First-principles data

[r²SCAN] rhombohedral InAl2GaO6 (R3, #146): computed widest gap in the density of states around E_F = 3.870 eV, computed HOMO-LUMO gap = 3.870 eV
[HSE06@PBE] (10-10)-oriented alpha-lithium nitride surface, 12.5 Å thick film: computed min. direct gap = 2.092 eV
[GGA-PBEsol] (11-20)-oriented rhombohedral WRu surface (R-3m, #166), 8.3 Å thick film: ⟨d_NN⟩ = 2.583 Å, slab thickness d between the centres of the outermost atoms = 6.567 Å, minimum atomic pair distance r_min = 2.553 Å
[r²SCAN] tetragonal CsAgF3 (I4/mcm, #140): average DOS within approximately ±0.2 eV of the Fermi level = 0.226 states/eV per atom
[GGA-PBE] tetragonal NiCuAl2 (P4/mmm, #123), platinum replacing copper, 25% Pt substitution: a = 2.943 Å, cell length c = 5.951 Å, avg. dopant–NN distance (8 neighbors) = 2.626 Å, atomic volume change ΔΩ/Ω_0 = 1.587 %
[DFT-LDA] Ga3Al2N5 (I-4m2), Zn substituting for Al, 25% Zn (remark: doubtful): net spin magnetization integrated over the cell = 0.222 Bohr magnetons, largest on-site spin moment = 0.043 Bohr magnetons
[r²SCAN] cubic ThSc3As4 (Pm-3m, #221), neutral scandium on the thorium site, 32-atom host supercell: average DOS within approximately ±0.4 eV of the Fermi level = 0.248 states/eV per atom
[GGA-PBEsol] triclinic HfGeSi2N4O2 (P1, #1) (remark: doubtful: it includes the strain energy of another functional's geometry): enthalpy of formation = -1.50 eV atom⁻¹